Within transition-state theory on optB88-vdW//r2SCAN+rVV10 (no better than guessing on published processes), the initial uptake of bis(diethylamino)silane with no inhibitor on bare W(110) versus amorphous Si3N4 with 4.3 NH2 and 4.3 NH per nm² (precursor at 10 Pa) (remark: r2SCAN+rVV10 missed its lab check on sticking probabilities; first steps on ideal surfaces, not a film's selectivity; one patch of a glass that a learned potential made; the slab has a lower form; this approach missed its lab check on selectivity; uptake on W(110) may be too high) is found to have a log10 uptake rate on W(110) minus log10 uptake rate on Si3N4 at 150 °C of 11.4, a log10 uptake rate on W(110) minus log10 uptake rate on Si3N4 at 250 °C of 10.7 and a log10 uptake rate on W(110) minus log10 uptake rate on Si3N4 at 350 °C of 10.1.